Calculated properties

With HSE06 ΔSCF on r²SCAN+rVV10 geometries, we obtain for a C atom (in C10H10Ni; bonded to H, 2 C and Ni; one of 8 alike) of reacted NiCp2 (turned into C11H13Ni (with CH3 from the slab, on Si)) on α-cristobalite SiO2(101) with 2.4 OSiMe3 and 2.4 OH per nm² (coverage 0.61 per nm²) (remark: its lab check passed, but had no case like this; one of several forms of this termination; other products may be lower) an EB(C 1s) (adsorbate-free surface E_vac = 0, calibrated to one experimental line) of 288.94 eV.
With r²SCAN ΔSCF on r²SCAN+rVV10 geometries, we obtain for a C atom (in C4H10Al; bonded to 3 H and C; one of 2 alike) of the adsorbed product of the step O-H* + AlEt3 → O-AlEt2* + C2H6 on hydroxylated hexagonal La2O3(0001) (10.0 OH/nm²) (adsorbed at a surface density of 0.83 × 10¹⁴ per cm²) (remark: its lab check passed, but had no case like this; one of several forms of this termination; the surface is metastable, as it has a lower form; the product may have lower forms; a little less sure, as it converged slowly) an EB(C 1s) (adsorbate-free surface E_vac = 0, calibrated to one experimental line) of 288.78 eV.
Calculations on a C atom (bonded to 3 H and C; one of 12 alike) of intact adsorbed Hf(OtBu)4 on hydroxylated (-111) face of monoclinic-phase HfO2 bearing 2.3 terminal and 2.3 bridging OH groups per square nanometer (adsorbed at a surface density of 0.57 × 10¹⁴ per cm²) with r²SCAN ΔSCF on r²SCAN+rVV10 geometries (remark: its lab check passed, but had no case like this) yield an EB(C 1s) (adsorbate-free surface E_vac = 0, calibrated to one experimental line) of 289.44 eV.
Calculations on a C atom (in CH2; bonded to 2 H, and to 3 Ta of the surface) of reacted SiMe3(NMe2) (split into C4H12NSi (on Ta), CH2 (on Ta) and H (on Ta)) on bare θ-TaN(0001), ending in Ta (adsorbed at a surface density of 1.12 × 10¹⁴ per cm²) with r²SCAN ΔSCF on r²SCAN+rVV10 geometries (remark: its lab check passed, but had no case like this; the surface is metastable, as it has a lower form; other products may be lower) yield a BE(C 1s) relative to the Fermi edge with single-line experimental calibration of 283.25 eV.
With RPBE ΔSCF on r²SCAN+rVV10 geometries, we obtain for a C atom (in C8H13Pt; bonded to 3 H and Pt; one of 2 alike) of the adsorbed product of the step Pt(MeCp)Me3 → Pt(MeCp)Me2* + Me* on pristine Cu(111) (adsorbed at a surface density of 1.14 × 10¹⁴ per cm²) (remark: its lab check passed, but had no case like this; the product may have lower forms) a BE(C 1s) relative to the Fermi edge with single-line experimental calibration of 283.92 eV.
Calculations on a C atom (bonded to H and 2 C, and to 2 Ta of the surface) of intact adsorbed hexafluoroacetylacetone (enol) on pristine Ta(110) (adsorbed at a surface density of 0.81 × 10¹⁴ per cm²) with RPBE ΔSCF on r²SCAN+rVV10 geometries (remark: its lab check passed, but had no case like this) yield a BE(C 1s) relative to the Fermi edge with single-line experimental calibration of 284.46 eV.
With HSE06 ΔSCF on r²SCAN+rVV10 geometries, we obtain for a C atom (in a molecule with no bond to the surface; bonded to 3 H and Si; one of 3 alike) of intact adsorbed SiMe3(OEt) on hydroxyl-covered (0001) face of alpha-Al2O3 bearing 15.3 bridged OH groups per square nanometre (adsorbed at a surface density of 0.73 × 10¹⁴ per cm²) (remark: its lab check passed, but had no case like this) an EB(C 1s) (adsorbate-free surface E_vac = 0, calibrated to one experimental line) of 289.01 eV.
With PBEsol ΔSCF on r²SCAN+rVV10 geometries, we obtain for a C atom (in C2H5N; bonded to 2 H and N, and to 2 W of the surface) of the adsorbed product of the step NMe2* → MeN=CH2* + H* (earlier: NMe2 is adsorbed alone) on bare W(110) (coverage 0.88 per nm²) (remark: its lab check passed, but had no case like this; the product may have lower forms) a BE(C 1s) relative to the Fermi edge with single-line experimental calibration of 285.24 eV.
Calculations on a C atom (in C6H18N3Ti; bonded to 3 H and N; C-N 1.44 Å; one of 5 alike) of the adsorbed product of the step Ti(NMe2)4 → Ti(NMe2)3* + NMe2* on bare Si(100), with buckled dimers (p(2×2)) (coverage 0.85 per nm²) with PBEsol ΔSCF on r²SCAN+rVV10 geometries (remark: its lab check passed, but had no case like this; the product may have lower forms) yield an EB(C 1s) (adsorbate-free surface E_vac = 0, calibrated to one experimental line) of 290.92 eV.
Calculations on a C atom (bonded to F and 2 C; one of 2 alike) of intact adsorbed hexafluorobutadiene on pristine Al(111) (adsorbed at a surface density of 0.91 × 10¹⁴ per cm²) with RPBE ΔSCF on r²SCAN+rVV10 geometries (remark: its lab check passed, but had no case like this; at best metastable, as a reacted form is lower) yield a BE(C 1s) relative to the Fermi edge with single-line experimental calibration of 286.17 eV.
Calculations on a C atom (bonded to H and 2 C, and to Ti of the surface) of intact adsorbed pyrrole on bare anatase TiO2(101) (coverage 0.86 per nm²) with PBEsol ΔSCF on r²SCAN+rVV10 geometries yield an EB(C 1s) (adsorbate-free surface E_vac = 0, calibrated to one experimental line) of 289.57 eV.
Calculations on a C atom (in C7H9; bonded to H and 2 C, and to Ir of the surface; C-C 1.44 to 1.48 Å, C-surface Ir 2.19 Å; one of 3 alike) of the adsorbed product of the step Ru(EtCp)2 → Ru(EtCp)* + EtCp* on pristine Ir(111) (adsorbed at a surface density of 0.98 × 10¹⁴ per cm²) with r²SCAN ΔSCF on r²SCAN+rVV10 geometries (remark: its lab check passed, but had no case like this; the product may have lower forms) yield a BE(C 1s) relative to the Fermi edge with single-line experimental calibration of 284.21 eV.
Calculations on a C atom (bonded to O and 2 C, and to Mo of the surface; C-O 1.42 Å, C-C 1.47 to 1.51 Å, C-surface Mo 2.36 Å; one of 2 alike) of intact adsorbed Ru(acac)3 on pristine Mo(110) (adsorbed at a surface density of 0.65 × 10¹⁴ per cm²) with RPBE ΔSCF on r²SCAN+rVV10 geometries (remark: its lab check passed, but had no case like this; partly dissociated, with a bond stretched by over 18%; at best metastable, as a reacted form is lower) yield a BE(C 1s) relative to the Fermi edge with single-line experimental calibration of 285.45 eV.
With r²SCAN ΔSCF on r²SCAN+rVV10 geometries, we obtain for a C atom (in C2H5S; bonded to 2 H, C and S) of reacted EtSH (split into C2H5S (on Zn) and H (on O)) on bare w-ZnO(10-10) (adsorbed at a surface density of 0.75 × 10¹⁴ per cm²) (remark: its lab check passed, but had no case like this; other products may be lower) an EB(C 1s) (adsorbate-free surface E_vac = 0, calibrated to one experimental line) of 290.28 eV.
Calculations on a C atom (in C2H5; bonded to 3 H and C) of reacted ZnEt2 (split into C2H5Zn (on Ru) and C2H5 (on Ru)) on (2×2)-O/Ru(0001) (0.25 ML, hcp hollow) (adsorbed at a surface density of 0.57 × 10¹⁴ per cm²) with PBEsol ΔSCF on r²SCAN+rVV10 geometries (remark: its lab check passed, but had no case like this; other products may be lower) yield a BE(C 1s) relative to the Fermi edge with single-line experimental calibration of 284.35 eV.
With HSE06 ΔSCF on r²SCAN+rVV10 geometries, we obtain for a C atom (bonded to 2 H, C and Al; C-C 1.53 Å, C-Al 2.01 Å) of intact adsorbed AlEt3 on (-111)-oriented monoclinic ZrO2 after surface hydroxylation (4.5 × 10¹⁴ OH/cm² in bridging sites) (adsorbed at a surface density of 0.75 × 10¹⁴ per cm²) (remark: its lab check passed, but had no case like this; a bond of the surface opens) an EB(C 1s) (adsorbate-free surface E_vac = 0, calibrated to one experimental line) of 287.76 eV.
With HSE06 ΔSCF on r²SCAN+rVV10 geometries, we obtain for a C atom (bonded to 2 C and O) of intact adsorbed acetylacetone (enol) on bare Si0.5Ge0.5(100) in the p(2×2) buckled-dimer reconstruction (adsorbed at a surface density of 0.82 × 10¹⁴ per cm²) (remark: one random arrangement of the alloy; less sure, as electrons probably drifted into a level that the hole pulls down) an EB(C 1s) (adsorbate-free surface E_vac = 0, calibrated to one experimental line) of 290.89 eV.
Calculations on a C atom (in a molecule with no bond to the surface; bonded to 3 H and C) of intact adsorbed EtCOOH on β-Si3N4(0001) with 6.0 NH2 and 6.0 NH per nm² (coverage 0.67 per nm²) with PBEsol ΔSCF on r²SCAN+rVV10 geometries (remark: its lab check passed, but had no case like this) yield an EB(C 1s) (adsorbate-free surface E_vac = 0, calibrated to one experimental line) of 289.18 eV.
With PBEsol ΔSCF on r²SCAN+rVV10 geometries, we obtain for a C atom (in C4F5; bonded to 2 C and F; C-C 1.37 to 1.40 Å, C-F 1.42 Å) of reacted hexafluorobutadiene (split into C4F5 (on Mg and O) and F (on Mg)) on bare MgO(100) (coverage 0.71 per nm²) (remark: its lab check passed, but had no case like this; other products may be lower) an EB(C 1s) (adsorbate-free surface E_vac = 0, calibrated to one experimental line) of 290.91 eV.
With PBEsol ΔSCF on r²SCAN+rVV10 geometries, we obtain for a C atom (bonded to O and 2 C) of intact adsorbed hexafluoroacetylacetone (enol) on clean InP(110) (adsorbed at a surface density of 0.68 × 10¹⁴ per cm²) (remark: its lab check passed, but had no case like this) an EB(C 1s) (adsorbate-free surface E_vac = 0, calibrated to one experimental line) of 291.03 eV.
With r²SCAN ΔSCF on r²SCAN+rVV10 geometries, we obtain for a C atom (in C9H17N2Zr; bonded to H, 2 C and Zr; one of 5 alike) of reacted ZrCp(NMe2)3 (split into C9H17N2Zr (on Al and N) and C2H6N (on Al)) on clean AlN(10-10) (adsorbed at a surface density of 0.59 × 10¹⁴ per cm²) (remark: its lab check passed, but had no case like this; other products may be lower) an EB(C 1s) (adsorbate-free surface E_vac = 0, calibrated to one experimental line) of 290.16 eV.
With r²SCAN ΔSCF on r²SCAN+rVV10 geometries, we obtain for a C atom (bonded to H, 2 C and Mg; one of 5 alike) of adsorbed MgCp2 (with a ligand detached from its metal) on clean NiAl(110) (adsorbed at a surface density of 1.08 × 10¹⁴ per cm²) (remark: its lab check passed, but had no case like this; partly dissociated, with a bond stretched by over 18%) a BE(C 1s) relative to the Fermi edge with single-line experimental calibration of 284.20 eV.